Calculated properties

| Formula | Space group | Functional | Theoretical minimum direct band gap [eV] | Crystal density [g/cm3] | Formation energy ΔEcp relative to the most competing phases [meV atom⁻¹] |
|---|---|---|---|---|---|
| Zn₂GaPN₄ | I4̄ | HSEsol | 4.54 | 5.75 | 14 |